{"formula": "ZnPt₃Mg₃Ge₃", "sg": "P3m1", "xc": "r2SCAN, for the best-conducting or the mean polarisation", "remark": "above a zero of ε1 at 2.37 eV that is too damped to count", "Epl of the lowest plasmon mode (best-conducting or average polarization) [eV]": 16.48}
{"formula": "LiMgN", "sg": "F-43m", "xc": "r²SCAN", "me* [mₑ]": 0.39}
{"formula": "AuTh2N2", "sg": "I4/mmm", "xc": "r²SCAN", "V/N [Å^3/atom]": 20.9}
{"formula": "GaInCdTe₄", "sg": "I4̄", "xc": "a fit to the RPA's screening (on r2SCAN's bands)", "range-separation parameter μ [Å⁻¹]": 1.14}
{"formula": "Au₂Pt₃ZrLi₄", "sg": "P4/mmm", "xc": "r²SCAN", "magnetization M [μ_B/atom]": 0.00}
{"formula": "Zr7Sn", "sg": "P-6m2", "xc": "a learned potential, at 300 K with vibrations, on a structure that the potential relaxed and DFT didn't", "MLIP atomic volume at 300 K with phonon contributions [Å^3/atom]": 22.63}
{"formula": "Ba3Sc2WO9", "sg": "P-3m1", "xc": "HSE", "computed minimum direct band gap [eV]": 4.06, "density ρ [g cm⁻³]": 6.60, "energy relative to the most stable decomposition products [meV per atom]": -43}
{"formula": "ZrCl4", "sg": "P2/c", "xc": "the Bethe-Salpeter equation (on r2SCAN's bands)", "total oscillator strength of the lowest bright exciton [per nm³]": 0.35, "E(S1) − E(T1) [meV]": 236.5, "oscillator strength of the first bright exciton along its strongest polarization direction [per nm³]": 1.1, "Eb^BSE (lowest singlet exciton) [eV]": 1.848, "splitting between the lowest singlet exciton and the first bright exciton [meV]": 604}
{"formula": "ScAuO₂", "sg": "R3̄m", "xc": "HSE", "magnetization M [μ_B/atom]": 0.00}
{"formula": "Sr2BiNbO6", "sg": "P21/c", "xc": "r²SCAN", "magnetization M [μ_B/atom]": 0.00}
{"formula": "In₂CaTe", "sg": "P4/mmm", "xc": "r2SCAN+rVV10", "formation energy [eV per atom]": -0.87}
{"formula": "Na3Ag3Sb2", "sg": "R-3m", "case": "gap: HSE06, wavelength: 589, thickness: 500", "xc": "GGA-PBE", "computed Kane parameter Ep for the transition across the lowest direct bandgap [eV]": 4.33}
{"formula": "BaGeTeO₆", "sg": "P312", "xc": "HSE", "computed minimum direct band gap [eV]": 5.19}
{"formula": "As₃PS₆", "sg": "P1", "xc": "r2SCAN+D4", "formation energy [eV per atom]": -0.17}
{"formula": "hexagonal CdLiBO₃", "xc": "r²SCAN", "density ρ [g cm⁻³]": 4.56, "energy relative to the most stable decomposition products [meV per atom]": -19, "cohesive energy per atom [eV per atom]": 5.04, "experiment": "density = 4.5 g/cm³ (hexagonal, single crystal)"}
{"formula": "MgCaAs", "sg": "P4/nmm", "xc": "r²SCAN", "density ρ [g cm⁻³]": 3.35, "cohesive energy per atom [eV per atom]": 3.05, "density of states at the Fermi energy [per eV per atom]": 0.315}
{"formula": "Ca(HSeO₃)₂·H₂O", "sg": "P1̄", "xc": "the Bethe-Salpeter equation (on r2SCAN's bands)", "total oscillator strength of the lowest bright exciton [per nm³]": 0.40, "E(S1) − E(T1) [meV]": 989.2, "oscillator strength of the first bright exciton along its strongest polarization direction [per nm³]": 1.2, "Eb^BSE (lowest singlet exciton) [eV]": 1.513, "first bright exciton energy above S1 [meV]": 25, "energy of the first non-dark singlet exciton relative to the lowest singlet [meV]": 25}
{"formula": "CaY2Al2", "sg": "Pmmn", "xc": "r²SCAN", "V/N [Å^3/atom]": 29.3}
{"formula": "InErTe₂", "sg": "R3̄m", "xc": "PBEsol, Reuss's bound at 300 K", "PBEsol-calculated K_Reuss at 300 K [GPa]": 32}
{"formula": "Sn₂Hg₂BaK", "sg": "P6̄m2", "xc": "r²SCAN", "V/N [Å^3/atom]": 30.6}
{"formula": "Rb2PdTe2", "sg": "Immm", "xc": "r2SCAN+rVV10", "lowest optical phonon frequency at Γ [cm^-1]": 43, "wavenumber of the highest vibrational mode at the Brillouin zone center with TO–LO splitting [cm^-1]": 202}
{"formula": "Ga₆S₇", "sg": "P3m1", "xc": "HSE", "V/N [Å^3/atom]": 23.4}
{"formula": "NaAuSe", "sg": "Pnma", "xc": "r2SCAN+rVV10", "V/N [Å^3/atom]": 24.8}
{"formula": "Re3Ir4Cu", "sg": "P-6m2", "xc": "r²SCAN", "density ρ [g cm⁻³]": 20.50, "energy relative to the most stable decomposition products [meV per atom]": 99, "cohesive energy per atom [eV per atom]": 7.03, "density of states at the Fermi energy [per eV per atom]": 0.65}